| Compound | Symmetry | Functional | Magnetic moment [μB/atom] |
|---|---|---|---|
| SrAl$_2$S$_4$ | P2$_1$, monoclinic | DFT (r2SCAN) | 0.0 |
| SrGaC$_3$ | P6/mmm, hexagonal | DFT (r2SCAN) | 0.0 |
| KIr$_2$B$_2$ | I4/mmm, tetragonal | r2SCAN+rVV10 | 0.0 |
| Ni4B3 | Pnma | DFT (r2SCAN) | 0.0 |
| Cu2PS3 | C2/m | DFT (r2SCAN) | 0.0 |
| antifluorite Rh$_2$As | - | DFT (r2SCAN) | 0.0 |
| InPS4 | C2/m | r2SCAN+rVV10 | 0.0 |
| BaSc$_4$Au$_3$Ge | P4/nmm, tetragonal | DFT (r2SCAN) | 0.0 |
| Cs$_3$MgBrCl$_4$ | I4/mcm, tetragonal | r2SCAN+rVV10 | 0.0 |
| TlPb$_2$Se$_6$ | I4/mcm, tetragonal | r2SCAN+rVV10 | 0.0 |
| La$_4$C$_2$F$_5$ | Immm, orthorhombic | r2SCAN+rVV10 | 0.0 |
| CrB-type YbSi | Cmcm, orthorhombic | r2SCAN+rVV10 | 0.0 |